Relaxed structures from a DFT study of Si2H6 adsorbed on bare GaAs(110)

They can include metastable forms and reference structures, such as a clean host or a free molecule. Learned potentials proposed many of the starting structures, and made any amorphous part.

A slab (As30Ga30H6Si2), relaxed in r2SCAN+rVV10 with the first 24 atoms held:
68
Lattice="11.9803 0 0 0 11.2952 0 0 0 29" pbc="T T F"
As 1.997 1.584 5
As 5.99 1.583 5.001
As 9.984 1.584 5
As 1.997 7.231 5
As 5.99 7.231 5
As 9.984 7.231 5
Ga 0 0.397 5.671
Ga 3.993 0.396 5.671
Ga 7.987 0.396 5.671
Ga 0 6.044 5.671
Ga 3.993 6.044 5.671
Ga 7.987 6.044 5.671
Ga 1.996 2.787 7.159
Ga 5.99 2.787 7.159
Ga 9.984 2.787 7.159
As 0 4.211 7.239
As 3.993 4.21 7.239
As 7.987 4.21 7.239
Ga 1.997 8.434 7.158
Ga 5.99 8.434 7.159
Ga 9.984 8.434 7.158
As 0 9.858 7.238
As 3.994 9.858 7.238
As 7.987 9.858 7.238
As 1.999 1.43 9.232
As 5.987 1.43 9.232
As 9.983 1.423 9.229
Ga 3.993 5.646 9.234
Ga 0.001 5.654 9.225
Ga 7.986 5.653 9.225
As 1.999 7.083 9.236
As 5.989 7.083 9.236
As 9.984 7.085 9.231
Ga 0.005 11.29 9.234
Ga 3.993 11.285 9.238
Ga 7.982 11.29 9.233
As 3.993 4.212 11.23
As 7.99 4.217 11.202
As 11.978 4.217 11.201
As 0.004 9.855 11.228
As 3.994 9.851 11.237
As 7.984 9.855 11.228
Ga 1.992 2.795 11.296
Ga 5.995 2.794 11.296
Ga 9.984 2.794 11.285
Ga 1.997 8.421 11.324
Ga 5.991 8.422 11.322
Ga 9.984 8.437 11.306
Ga 0.014 0.396 12.789
Ga 3.994 0.403 12.788
Ga 7.973 0.397 12.789
Ga 3.993 6.038 12.81
Ga 7.997 5.989 12.85
Ga 11.969 5.987 12.852
As 9.984 1.574 13.444
As 9.984 7.248 13.45
As 1.999 1.595 13.463
As 5.989 1.596 13.464
As 1.991 7.213 13.479
As 5.995 7.214 13.478
H 8.251 4.422 14.281
H 11.726 4.427 14.279
Si 8.814 4.349 15.677
Si 11.162 4.343 15.675
H 8.275 3.108 16.284
H 11.701 3.096 16.269
H 8.29 5.532 16.404
H 11.694 5.52 16.408

A slab (As30Ga30H6Si2), relaxed in r2SCAN+rVV10 with the first 24 atoms held:
68
Lattice="11.9803 0 0 0 11.2952 0 0 0 29" pbc="T T F"
As 1.997 1.584 5
As 5.99 1.583 5.001
As 9.984 1.584 5
As 1.997 7.231 5
As 5.99 7.231 5
As 9.984 7.231 5
Ga 0 0.397 5.671
Ga 3.993 0.396 5.671
Ga 7.987 0.396 5.671
Ga 0 6.044 5.671
Ga 3.993 6.044 5.671
Ga 7.987 6.044 5.671
Ga 1.996 2.787 7.159
Ga 5.99 2.787 7.159
Ga 9.984 2.787 7.159
As 0 4.211 7.239
As 3.993 4.21 7.239
As 7.987 4.21 7.239
Ga 1.997 8.434 7.158
Ga 5.99 8.434 7.159
Ga 9.984 8.434 7.158
As 0 9.858 7.238
As 3.994 9.858 7.238
As 7.987 9.858 7.238
Ga -0.001 0.005 9.224
Ga 3.994 0.006 9.224
As 1.996 1.437 9.231
As 5.992 1.435 9.236
As 9.982 1.435 9.236
Ga 3.999 5.643 9.234
Ga 7.987 5.638 9.239
Ga 11.976 5.644 9.234
As 1.997 7.072 9.229
As 5.994 7.078 9.232
As 9.981 7.078 9.232
Ga 7.987 11.293 9.234
As 3.996 4.207 11.228
As 7.987 4.202 11.238
As 11.977 4.208 11.228
As 0.003 9.865 11.202
As 3.991 9.866 11.202
As 7.987 9.86 11.23
Ga 1.996 2.789 11.305
Ga 5.989 2.773 11.323
Ga 9.984 2.773 11.323
Ga 1.997 8.443 11.285
Ga 5.985 8.443 11.296
Ga 9.989 8.442 11.296
Ga 7.988 0.392 12.81
Ga 4.007 6.044 12.789
Ga 11.966 6.044 12.789
Ga 7.986 6.05 12.789
Ga 0.011 0.341 12.851
Ga 3.983 0.341 12.852
As 1.997 1.601 13.45
As 1.996 7.222 13.444
As 5.986 1.567 13.479
As 9.99 1.567 13.478
As 5.992 7.244 13.463
As 9.982 7.243 13.463
H 0.255 10.072 14.282
H 3.726 10.073 14.284
Si 0.817 10.002 15.679
Si 3.166 10.005 15.681
H 0.28 8.76 16.284
H 3.708 8.768 16.293
H 0.285 11.184 16.404
H 3.69 11.194 16.4
